First-principles data

crystal; case; functional; remark; result
surface reaction SiH3CH3_ads → CH3_ads + SiH3_ads on Mo3Si(110), Si termination; -; r2SCAN+rVV10//rev-vdW-DF2; the same calculation in rev-vdW-DF2 missed its lab check; "forward barrier E_a,fwd, referenced to the adsorbed reactant 0.88 eV; transition-state energy referenced to the vapor-phase reactant -0.66 eV"
the reaction MoOBr2* → MoOBr* + Br* on Si-terminated hexagonal MoSi2(10-11); -; harmonic transition-state theory on r2SCAN+rVV10//rev-vdW-DF2; the same calculation in rev-vdW-DF2 missed its lab check on barriers; "200 °C forward rate constant, log10(k/s⁻¹) 5.6; 300 °C forward rate constant, log10(k/s⁻¹) 6.7; 400 °C forward rate constant, log10(k/s⁻¹) 7.6"
a-InGaZnO (In:Ga:Zn = 2:1:1); "Zn atom (bonded to 5 O; 3.18 Å from the defect) at interstitial H (charge -1; as a hydroxyl; nearest metals In at 2.6 Å, In at 2.7 Å, Zn at 2.8 Å, Ga at 2.8 Å and Zn at 3.2 Å)"; LAK on r2SCAN geometries; "such values missed their lab check; a learned potential made the glass; it may ionize in a larger cell; metals trap two of the electrons, and in HSE06 such forms are almost never as stable as charge +1"; ⁶⁷Zn quadrupolar coupling constant C_Q -20.1 MHz
BH3 adsorbed on Rh(111) precovered with 1.3 acac per nm²; 1.57 nm² cell, acac: acetylacetonate; rev-vdW-DF2; -; "total net Bader charge summed over the adsorbate atoms -0.09 e; adsorption-induced work function change -0.05 eV; ω_max of the adsorbate (harmonic) 1912 cm-1"